Calculated properties

- thermal ALD of ZrAl3 on Al-terminated D023-ZrAl3(110) from ZrI4, then Al(N(CH3)2)3, then H2, doses: 10 Pa for 2 s then 100 Pa for 10 s then 100 Pa for 10 s, with 5 s purges: a mean-field microkinetic model on r2SCAN+rVV10//rev-vdW-DF2 (worse than guessing on published processes) (remark: this model missed its lab check; saturation is unsure, as dense layers rebuild the surface; no growth of ZrAl3, with solid AlN favoured; that may be false, as this functional puts deposition too far uphill) net Al growth per cycle at 100 °C 0.00 atoms/nm², net Zr growth per cycle at 100 °C 0.00 atoms/nm²
- F-terminated Ge(110) (one F per surface Ge atom), etch step (*Ge)(*GeF)2GeF + HCl(g) → (*Ge)(*GeF)GeClF + *GeHF (HCl breaking the Ge-Ge chain bond), 1.36 nm² surface cell: rev-vdW-DF2//r2SCAN+rVV10 (remark: not checked against measurements; other bonds change too) product energy relative to the separated reactants at the best site found 0.35 eV
- tantalum mononitride [P6̄2m], ε phase, uniaxial tension along [21̄1̄0], other stresses relaxed: PBEsol tensile stress (true) at 21.6% extension 56.7 GPa
- periodic (101) heterostructure of rutile-structured TiO₂ and SnO₂, 3 and 1 cation planes in turn, stress-free, space group Pc, the ideal rutile cell's axes, single domain at 0 K and fixed strain: PBEsol (remark: the same calculation in r2SCAN+rVV10 missed its lab check; the rutile cell can't hold a distortion that may lower it; functionals disagree on whether it's polar; the cell is polar, so this may be a frozen ferroelectric's response; undoped rutile TiO2 comes out much too soft) ε_r (E ⊥ layers, between ±1 MV/cm) 43.8, out-of-plane induced polarization at a field of 1 MV/cm, stiffer sense 3.78 μC/cm2, energy density stored by a 1 MV/cm field perpendicular to the layers, in the stiffer (less polarizable) sense 1.89 J/cm³, polarization induced by 1 MV/cm normal to the layers, in the softer sense 3.80 μC/cm2, energy density stored under 1 MV/cm along the superlattice normal, softer sense 1.90 J/cm³